Simulation summary

Calculations on B1 Ca1 Ru2 Si1 Sn1 [P4mm, tetragonal] with rSCAN yield a density of states within about 0.4 eV of the Fermi energy of 0.277 states/eV per atom.

Calculations on Nb2 S8 Ta1 W1 [R3m, rhombohedral] with HSE06+D3(BJ) yield a density of states within about 0.4 eV of the Fermi energy of 0.431 states/eV per atom.

Calculations on an I-for-Se substitution (next to 1 Ca and 3 Mo) in Chevrel phase CaMo6Se8 (1 of 16 replaced) with PBEsol yield a density of states within about 0.4 eV of the Fermi energy of 0.395 states/eV per atom.

With v2-sregTM, we obtain for Ir substituting for Co (site 2 of 2) in Co4NiSi10 [I4/mmm] (25% Ir) a density of states within about 0.4 eV of the Fermi energy of 0.277 states/eV per atom.